{"formula": "delafossite CuInO2", "sg": "R-3m", "case": "-1.5% uniaxial strain along [1-100], other dimensions held", "xc": "DFT-PBEsol", "lowest optical-branch frequency at the BZ center (negative for an imaginary mode) [1/cm]": 124.4}
{"formula": "Rh6W7", "sg": "R-3m", "xc": "SevenNet-0 (machine-learned potential)", "lowest optical-branch frequency at the BZ center (negative for an imaginary mode) [1/cm]": 34.54}
{"formula": "Cu5Al2Ni", "sg": "Pmmm", "xc": "PET-OMat-S (machine-learned potential)", "lowest optical-branch frequency at the BZ center (negative for an imaginary mode) [1/cm]": 82.22}
{"formula": "Au5Zr3", "sg": "P4/mmm", "xc": "PET-OMat-S (machine-learned potential)", "lowest optical-branch frequency at the BZ center (negative for an imaginary mode) [1/cm]": 31.90}